{"formula": "single Cs atom adsorbed on a free-standing 1H-MoS2 monolayer containing one substitutional Re at one Mo site", "case": "landing site, 81 atoms in the sheet supercell", "xc": "HSE06+rVV10 on r2SCAN+rVV10 geometries", "remark": "the spin state depends on the k-mesh", "E_HOMO − E_vac (atom side) [eV]": -3.36, "LUMO energy relative to the vacuum level on the atom's side [eV]": -2.92}
{"formula": "1T-HfSe2 monolayer, free-standing, with adjacent upper-face and lower-face Se vacancies at minimum separation and one Sc atom", "case": "landing site, 46 atoms in the sheet supercell", "xc": "r2SCAN+rVV10", "remark": "the spin state depends on the k-mesh", "E_HOMO − E_vac (atom side) [eV]": -4.44, "LUMO energy relative to the vacuum level on the atom's side [eV]": -4.34}
{"formula": "Zr/1H-MoTe2 free-standing monolayer with one Te2 double vacancy, both Te atoms of a column removed (one Zr atom)", "case": "landing site, 61 atoms in the sheet supercell", "xc": "HSE06+rVV10 on r2SCAN+rVV10 geometries", "E_HOMO − E_vac (atom side) [eV]": -4.96, "LUMO energy relative to the vacuum level on the atom's side [eV]": -3.69}
{"formula": "single Y atom adsorbed on a free-standing 1H-MoS2 monolayer containing one substitutional Nb at one Mo site", "case": "landing site, 81 atoms in the sheet supercell", "xc": "HSE06+rVV10 on r2SCAN+rVV10 geometries", "E_HOMO − E_vac (atom side) [eV]": -4.13, "LUMO energy relative to the vacuum level on the atom's side [eV]": -3.70}
{"formula": "V/1H-MoTe2 free-standing monolayer with one Te2 double vacancy, both Te atoms of a column removed (one V atom)", "case": "landing site, 61 atoms in the sheet supercell", "xc": "r2SCAN+rVV10", "E_HOMO − E_vac (atom side) [eV]": -4.60, "LUMO energy relative to the vacuum level on the atom's side [eV]": -4.05}
{"formula": "Cs adatom on free-standing O-doped 1H-MoSe2 monolayer (one upper-face Se replaced by O)", "case": "where the adatom comes to rest from above, 2D periodic sheet model with 81 atoms", "xc": "HSE06+rVV10 on r2SCAN+rVV10 geometries", "remark": "the spin state depends on the k-mesh", "E_HOMO − E_vac (atom side) [eV]": -3.54, "LUMO energy relative to the vacuum level on the atom's side [eV]": -3.22}
{"formula": "lone cadmium adatom on suspended monolayer 1H-MoSe2 with one Mo vacancy and its entire first Se coordination shell of six atoms also vacant", "case": "landing site, 74 atoms in the sheet supercell", "xc": "HSE06+rVV10 on r2SCAN+rVV10 geometries", "E_HOMO − E_vac (atom side) [eV]": -5.66, "LUMO energy relative to the vacuum level on the atom's side [eV]": -5.25}
{"formula": "Nb single atom on free-standing 1L 1H-MoS2 with three S column vacancies about one ring", "case": "landing site, 75 atoms in the sheet supercell", "xc": "r2SCAN+rVV10", "E_HOMO − E_vac (atom side) [eV]": -5.47, "LUMO energy relative to the vacuum level on the atom's side [eV]": -5.02}
{"formula": "single Sn atom on suspended single-layer 1H-MoTe2 with one V_Te in the top face", "case": "where the adatom comes to rest from above, 2D periodic sheet model with 62 atoms", "xc": "HSE06+rVV10 on r2SCAN+rVV10 geometries", "E_HOMO − E_vac (atom side) [eV]": -5.37, "LUMO energy relative to the vacuum level on the atom's side [eV]": -4.40}
{"formula": "one Nb atom on free-standing monolayer h-BN with a 21.8° tilt boundary of pentagons and heptagons, with N-N bonds", "case": "where it lands from above, in a periodic sheet of 96 atoms", "xc": "r2SCAN+rVV10", "remark": "the cell has a second, opposite boundary", "E_HOMO − E_vac (atom side) [eV]": -3.58, "LUMO energy relative to the vacuum level on the atom's side [eV]": -2.19}
{"formula": "single Ga atom on freestanding monolayer 1H-MoSe2 with a V_Mo defect", "case": "landing site, 80 atoms in the sheet supercell", "xc": "HSE06+rVV10 on r2SCAN+rVV10 geometries", "E_HOMO − E_vac (atom side) [eV]": -5.71, "LUMO energy relative to the vacuum level on the atom's side [eV]": -4.65}